| Compound | Space group | Case | Theory | Volume [Å³/atom] |
|---|---|---|---|---|
| Mg2 S2 Se3 Zn3 | Imm2 | (010)-plane biaxial strain: +1% | HSE06 | 23.3 |
| C4H6N2Se4 | P-1 | under 1 GPa pressure | r²SCAN+D3(BJ) | 12.5 |
| Mn2 Ti7 | C2/m | - | PBEsol | 14.9 |
| SnBiTe3 | P21/m | - | PET-MAD-S 1.6 (machine-learned potential) | 35.4 |
| Co1 Cs2 F1 S1 Se1 | Cm | under uniaxial strain of +1% in the [11-20] direction | r²SCAN+rVV10 | 22.9 |
| Ge1 O6 Pb1 Te1 | P-6c2 | - | r2SCAN | 13.7 |
| Ti2ZrSe5Te | P3m1 | -1.5% biaxial strain in the (0001) plane | rev-vdW-DF2 | 23.1 |
| BaNi3 | R-3m | +1.5% biaxial strain in the (0001) plane | MACE-MPA-0 (machine-learned potential) | 20.6 |